Calculated properties

[r²SCAN+rVV10] MgCaSiO₄ olivine: cohesive energy = 6.15 eV per atom